{"compound": "Li2ReBr5Cl", "space_group": "P1", "method": "HSE06", "remark": "not the ground state", "calculated E_gap [eV]": 2.54}